Calculated properties

With r²SCAN, we obtain for Hf$_2$TiIr$_2$In$_3$(031) surface [Amm2, #38] (top layer a half layer of In, then Ir) an electron work function of 4.59 eV.
With r2SCAN with HSE06 band edges, we obtain for Zr-site Ni (Ni$_{\mathrm{Zr}}$) in NaCuZrS$_3$ [Cmcm, #63] (at the allowed chemical potentials that minimize its formation energy) a defect formation energy E^f for a mid-gap Fermi level of 1.02 eV.
Calculations on migration of the Sn$_{\mathrm{In}}$–Va$_{\mathrm{In}}$ pair in bixbyite indium(III) oxide (q=-2) with RPA+ on r2SCAN's orbitals (remark: this method missed its lab check) yield a migration energy E$_m$ for 3D transport of 2.78 eV.
With r²SCAN, we obtain for Ba$_3$Hf$_2$O$_7$(100) surface [I4/mmm, #139] (top layer Ba$_3$Hf$_2$O$_7$, then Ba$_3$Hf$_2$O$_7$, from the bulk band edges) an E$_{vac}$ − E$_{CBM}$ of 0.41 eV.
Calculations on GaIrS(010) surface [Pmn2$_1$, #31] (top layer S, then Ir) with r²SCAN yield an E$_{SS}$ − E$_V$ (filled surface states) of 0.61 eV and a half the trace of the surface stress tensor (tensile positive) of 0.1 N/m.
With r²SCAN, we obtain for the (001) surface of Cu2HgO4 [I41/amd] (ending in half a plane of Hg over 2 O) a surface energy γ of 0.70 J/m2.
With r²SCAN, we obtain for the (111) surface of B2 AuZn [Pm-3m] (ending in half a plane of Zn over Au) an electron work function of 4.42 eV.
With r2SCAN with HSE06 band edges, we obtain for an As antisite on the S site (As$_{\mathrm{S}}$) in luzonite Cu$_3$AsS$_4$ (at the allowed chemical potentials that minimize its formation energy) (remark: further charges may be stable) a defect formation energy E^f for a mid-gap Fermi level of 1.71 eV.